| compound | space group | system | functional | remark | ΔEf [eV] |
|---|---|---|---|---|---|
| Ru3 Si2 W1 | No. 123 | neutral W vacancy, relative to the pure elements, supercell of 24 atoms | r2SCAN | doubtful | 2.84 |